Within HSE, a B substitutional on Hf in baddeleyite-type HfO2 (charge +3, B relaxed off the site, like an interstitial beside a vacancy) is found to have an on-site force constant of B (softest direction) of 12.0 eV/Å², an on-site force constant of B (intermediate direction) of 36.1 eV/Å² and an on-site force constant of B (stiffest direction) of 48.8 eV/Å².

Within HSE, an O atom (bonded to 1 O at 1.45 Å, 1 Si at 1.75 Å and 1 Hf at 2.33 Å; bonded to the added O; 1.7 Å into the amorphous SiO2 from the interface) at interstitial O (charge 0; 2.2 Å into the amorphous SiO2 from the interface) in a stack of amorphous HfO2 on amorphous SiO2 (remark: one small model of the interface) is found to have an intrinsic-atomic-orbital (IAO) charge of O (ground state) of -0.45 e.

the reaction Rh(cod)(Cp)* → Rh(cyclo[CCHCHCHCH])(cod)* + H* on Rh(211) precovered with 7.3 CO per nm² (1.78 nm² cell, cod: 1,5-cyclooctadiene) was studied in r²SCAN+rVV10//rev-vdW-DF2 (remark: the same calculation in rev-vdW-DF2 missed its lab check on clean surfaces' barriers; an adsorbate's ring lies on the surface, and has nearly left its metal; the slab's lower magnetic state isn't used), where its activation barrier from the adsorbed reactant equals 0.96 eV.

A Si substitutional on Be in wurtzite BeO (charge +2) was studied in HSE06 (partly with r²SCAN force constants) + T-matrix (remark: not checked against measurements; the defect's scattering is probably a little low; a charged defect's resonance can depend on the cell's size), where its lowest resonant phonon-scattering frequency (sharp or broad, from the scattering phase shifts) equals 9.5 THz.

Within RPBE, one Ag adatom on strained Co(0001) (εxx = εyy = +3%) (remark: the same calculation in r2SCAN+rVV10 missed its lab check on metal adatoms) is found to have an adsorption energy from the free atom (negative if bound) of -1.968 eV.

Within TASK on r²SCAN geometries, ZnO (space group P6_3mc) doped with 8.8×10²⁰ cm⁻³ of Ge replacing 2.08% of the Zn atoms (periodic array of neutral dopants, at the undoped r2SCAN lattice, site symmetry 3m, no spin-orbit coupling) (remark: not checked against measurements; the Fermi level is uncertain) is found to have a Fermi level above the conduction band edge of 1.412 eV.

Within PBEsol + harmonic transition-state theory on rescaled r²SCAN geometries and vibrations, Cl migration by the interstitial mechanism in Ni3Al (Pm-3m) (under 1 bar of Cl2, as if the solution stayed dilute and no compound formed) (remark: not checked against measurements; run without spin, though r2SCAN would give the crystal moments; the small cell strains the interstitial, raising its energy; the small cell strains the saddle, raising its energy) is found to have a log10 of the permeability in atoms/(m s) (100 °C) of -48.7, a log10 of the permeability in atoms/(m s) (400 °C) of -19.0 and a log10 of the permeability in atoms/(m s) (800 °C) of -5.1.

The Fe–vacancy complex (Fe_Ga–V_Ga) in GaN (net spin 2 μB at charge 0 and 3 μB at charge -1) was studied in DD-r²SCAN (remark: the spin is unsure; may be a broken-symmetry spin state; such values missed their lab check), where its relaxation energy (charge 0, from the geometry of charge -1) equals 0.54 eV, its Huang Rhys factor (charge 0, from the geometry of charge -1) equals 13, its effective phonon energy (charge 0, along the 0/-1 configuration coordinate) equals 35 meV, its relaxation energy (charge -1, from the geometry of charge 0) equals 0.48 eV, its Huang Rhys factor (charge -1, from the geometry of charge 0) equals 11 and its effective phonon energy (charge -1, along the 0/-1 configuration coordinate) equals 38 meV.

S on Si's site next to Te on Si's site in diamond cubic Si (Fd-3m) (in its lowest form at each charge) was studied in r²SCAN, where its lowest principal value of the elastic dipole (positive if it expands the crystal) (charge 0) equals 5.0 eV, its middle principal value of the elastic dipole (positive if it expands the crystal) (charge 0) equals 5.0 eV and its highest principal value of the elastic dipole (positive if it expands the crystal) (charge 0) equals 8.9 eV.

Within r²SCAN on HSE06 geometries, Li on Al's site next to interstitial H in wurtzite AlN (P63mc) (charge +1, spin 1, about Cs symmetry, nucleus: N with 3 Al at 1.85 to 1.86 Å and 1 Li at 1.90 Å, 3.37 Å from the atom with the most spin) (remark: the ground state is unsure; in a test radical the isotropic part was over 25% off the all-electron value) is found to have an isotropic ¹⁴N hyperfine coupling a of 3.30 MHz and an axial ¹⁴N hyperfine coupling b (A∥ = a + 2b) of 1.82 MHz.

Ge on La's site next to interstitial O in hexagonal La2O3 (P-3m1) (in its lowest form at each charge) was studied in HSE (remark: the pair may not be bound; not checked against measurements), where its transition level above valence band (+2/+1) equals 0.85 eV, its pressure coefficient of the transition level's height above the valence band (+2/+1) equals -70 meV/GPa and its pressure coefficient of the transition level's depth below the conduction band (+2/+1) equals 75 meV/GPa.

Within HISS, B on Si's site next to Ge on Si's site in α-quartz SiO2 (P3221) (net spin 2 μB at charge +1 and 1 μB at charge 0, in a metastable form at charge 0) (remark: such values missed their lab check) is found to have a relaxation energy (charge 0, from the geometry of charge +1) of 2.17 eV.

The adsorbed product of the step AlMe2(OiPr) → AlMe(OiPr)* + Me* on clean Ir(111) (coverage 0.98 per nm²) was studied in r²SCAN on r²SCAN+rVV10 geometries (remark: the product may have lower forms), where its work function with the adsorbate equals 4.64 eV.

dissociation of adsorbed HF into F* and H* on Ru(0001) at a F precoverage of 11.8 nm⁻² (1.02 nm² cell) was studied in harmonic transition-state theory on RPBE//rev-vdW-DF2, where its log10 of the backward rate constant in s⁻¹ (300 °C, per site at unit coverages) equals 7.3 and its log10 of the reaction probability per collision from the gas (300 °C, if the layer doesn't block it) equals -16.0.

An O atom (neighbours Ga at 1.92 Å (which has 4 O), In at 2.11 Å (5 O), In at 2.14 Å (6 O), Ga at 2.23 Å (6 O)) in amorphous In-Ga-O with In:Ga = 1:2 (defect-free, quenched sample 2, 1 eV broadening, energy scale calibrated to ZnO's measured peak) was studied in r²SCAN with a full core hole (remark: not checked against measurements; a learned potential made the glass), where its peak cross-section of the O K-edge absorption (1st of 3 peaks) equals 1.10 Mb, its peak cross-section of the O K-edge absorption (2nd of 3 peaks) equals 1.12 Mb and its peak cross-section of the O K-edge absorption (3rd of 3 peaks) equals 0.39 Mb.

Within HSE06 (partly with r²SCAN force constants) + T-matrix and Boltzmann transport, Fe on Al's site in zinc-blende AlP (F-43m) (neutral, 5 unpaired electrons, 1e20 defects/cm³) (remark: the same calculation in r2SCAN missed its lab check; leaves out scattering by the defect's spin or reorientation) is found to have a lattice thermal conductivity at 300 K (with only the defect's mass change) of 75.5 W/(m K) and a lattice thermal conductivity at 300 K (with only the defect's force-constant change) of 85.5 W/(m K).

Within RPBE, a single Co adatom on Cu(100) with Co in a quarter of its top layer (remark: not checked against measurements; the added element's arrangement is assumed) is found to have a hopping diffusion barrier in the easiest direction of 0.950 eV.

gaseous Si(OH)2 (name: dihydroxosilicon) was studied in binary-encounter-Bethe (BEB) theory on Hartree-Fock orbitals with an ωB97M-V threshold (remark: this method missed its lab check), where its peak total electron-impact ionization cross section equals 6.37 Å².

antipolar orthorhombic (Pbca) ZrO2 with Ti on 12.5% of the cation sites (clamped to the polar phase's (111) plane at +2% biaxial strain, in its own lowest orientation, one quasi-random Zr28Ti4O64 cell) was studied in GGA-PBEsol (remark: not checked against measurements; the polar phase is strongly distorted), where its energy relative to the polar Pca21 film equals 17.1 meV per formula unit.

one In atom on free-standing pristine monolayer 1H-WSe2, at 4% biaxial tension was studied in HSE06+rVV10 on r²SCAN+rVV10 geometries (remark: the same calculation in r2SCAN+rVV10 missed its lab check), where its binding energy (at its deepest site, against the free atom, positive if bound) equals 1.50 eV and its energy relative to the free atom (at the transition state for passing through) equals 1.97 eV.

The band of the symmetric Mo-C stretch of CH3 bonded to three Mo (one mode per cell) at the reacting site after the step InMe3 → InMe2* + Me* on bare Mo(110) (1.1 nm² cell) was studied in GGA-PBEsol (remark: the product may have lower forms), where its mean length of the stretching bonds equals 2.293 Å.

Within r²SCAN, a Zn atom (bonded to 4 O at 1.88 to 2.08 Å) in amorphous In-Ga-Zn-O (In:Ga:Zn = 5:1:6) (defect-free, quenched sample 5) (remark: such values missed their lab check; a learned potential made the glass) is found to have a quadrupole coupling C_Q of ⁶⁷Zn of -21.6 MHz and a field-gradient asymmetry η of 0.77.

I transfer from adsorbed SiF2I2 to the Ni/Si-terminated NiSi(010) surface (unit cell with b < a < c) to give SiF2I* and I* was studied in RPBE//rev-vdW-DF2, where its energy of the transition state relative to the gas-phase reactant equals 0.57 eV.

Within r²SCAN, a Zn atom (bonded to 3 O; to 4 O without the defect; 1.34 Å from the defect) at an O vacancy with one H 3.7 Å away (charge -1; as H on metal; the missing O was bonded to 4 Zn; the metals nearest to the vacant site are Zn at 1.3 Å, Zn at 1.7 Å, Zn at 1.7 Å, Zn at 2.8 Å and In at 3.3 Å) in amorphous In-Zn-O with In:Zn = 1:3 (remark: such values missed their lab check; a learned potential made the glass; it may ionize in a larger cell; metals trap two of the electrons, and in HSE06 such forms are almost never as stable as charge +1; includes a lasting rearrangement of the glass) is found to have a quadrupole coupling C_Q of ⁶⁷Zn of 30.8 MHz and a field-gradient asymmetry η of 0.16.

oxygen vacancy in amorphous mixed In–Si oxide, metal ratio In:Si = 5:1 (mean over 10 sites with 2 In + 1 Si around the O site) was studied in HSE (remark: a learned potential made the glass; not checked against measurements; the RPA puts such levels lower in energy; leaves out sites that trap nothing; some of its traps are shallow in r2SCAN, and may ionise in a larger cell), where its transition level below conduction band (+2/0, with both charges kept at one site) equals -0.73 eV.

Se-doped β-Ga2O3 (C2/m, 1.11% of O sites substituted, 6.3×10²⁰ cm⁻³) (periodic array of neutral dopants, site beside 3 Ga (1 of them tetrahedral), at the undoped r2SCAN lattice, no spin-orbit coupling) was studied in TASK on r²SCAN geometries (remark: not checked against measurements), where its number of free carriers per dopant in the host's bands equals 0.00.

An In atom (bonded to 6 O; 3.91 Å from the defect) at an O vacancy (charge 0; the missing O was bonded to 1 In, 1 Ga and 1 Zn; nearest metals Ga at 1.7 Å, Zn at 1.9 Å, In at 2.4 Å, Zn at 3.0 Å and Zn at 3.5 Å) in amorphous In-Ga-Zn-O (In:Ga:Zn = 4:2:3) was studied in r²SCAN (remark: such values missed their lab check, which had only other elements; a learned potential made the glass; the sign means little, as η is near 1), where its quadrupole coupling C_Q of ¹¹⁵In equals 110 MHz and its field-gradient asymmetry η equals 0.96.

Within r²SCAN, an N atom (bonded to 4 Ti at 2.02 to 2.17 Å and 1 Al at 2.06 Å; bonded to the added Al; 0.3 Å into the electrode from the electrode's outer plane) at Al on Ti's site (in the electrode's outer plane) in a stack of TiN(001)/m-HfO2(010)/TiN(001) (+7.5 O/nm²) (remark: one small model of the interface) is found to have a Bader charge of N (ground state) of -1.78 e.

Within G0W0@ωB97X-D3(BJ)//ωB97X-D3(BJ), gaseous Mo(CO)3(CNMe) (name: tricarbonyl(methyl isocyanide)molybdenum) (remark: not checked against measurements) is found to have a binding energy of occupied level 1 (counted from the highest, with levels of like energy grouped) of 7.3 eV, a binding energy of occupied level 2 (counted from the highest, with levels of like energy grouped) of 7.4 eV, a binding energy of occupied level 3 (counted from the highest, with levels of like energy grouped) of 12.9 eV, a binding energy of occupied level 4 (counted from the highest, with levels of like energy grouped) of 13.1 eV, a binding energy of occupied level 5 (counted from the highest, with levels of like energy grouped) of 13.6 eV and a binding energy of occupied level 6 (counted from the highest, with levels of like energy grouped) of 14.0 eV.

The etch step (*Si)2(*SiH)GeF + HF(g) → (*Si)2GeF2 + *SiH2 (HF breaking the Ge-Si dimer bond) on Si0.5Ge0.5(100)(2×1) with one H per dimer atom (at a site where one Ge atom starts bonded to F at 1.76, Si at 2.40, Si at 2.41, Si at 2.45 Å, 1.22 nm² cell) was studied in RPBE//r²SCAN+rVV10 (remark: r2SCAN+rVV10 missed its lab check on barriers; one random arrangement of the alloy), where its activation barrier (from the adsorbed state) equals 1.57 eV.

Within r²SCAN, N_i at the 90° Shockley partial in C (Fd-3m) (Burgers vector 1/6⟨112⟩, line along ⟨110⟩, glide plane (111), core structure: glide set, with the double-period reconstruction, one defect per 10.1 Å of line) (remark: this method missed its lab check in Si; the core shifts or is rebuilt, so it depends on the defects' spacing) is found to have a binding energy to the dislocation (positive if they attract, Fermi level at mid-gap, charge +1 at the core and 0 in the bulk) of 5.60 eV, a binding energy to the dislocation (positive if they attract, charge +1) of 7.59 eV, a binding energy to the dislocation (positive if they attract, charge 0) of 5.46 eV and a binding energy to the dislocation (positive if they attract, charge -1) of 6.31 eV.

Within ωB97M-V//ωB97X-D3(BJ), the gas-phase protolysis RuOF4 + CH3CH(CH3)OH → RuO(CH3CH(CH3)O)F3 + HF (remark: this method missed its lab check on transition metals' reaction enthalpies) is found to have a reaction enthalpy at 298 K of -52.9 kJ/mol, a Gibbs energy of reaction at 100 °C and 1 bar of -41.6 kJ/mol, a Gibbs energy of reaction at 200 °C and 1 bar of -38.3 kJ/mol, a Gibbs energy of reaction at 300 °C and 1 bar of -35.0 kJ/mol and a Gibbs energy of reaction at 400 °C and 1 bar of -31.8 kJ/mol.